According to DFT-r2SCAN, Yb6NpO12 in #148 has an effective mass of electrons of 23.00 m_0.
According to r2SCAN+rVV10, Li2Cd3Br8 in #12 has an effective mass of electrons of 0.33 m_0.
According to DFT-r2SCAN, B2O3 in #19 has an effective mass of electrons of 0.88 m_0.
According to DFT-r2SCAN, K4LiCu3F12 in #229 has an effective mass of electrons of 0.43 m_0.